Computed values

r2SCAN gives Sc8RuAg2 (C2/m, no. 12) an average volume per atom of 22 Å³/atom.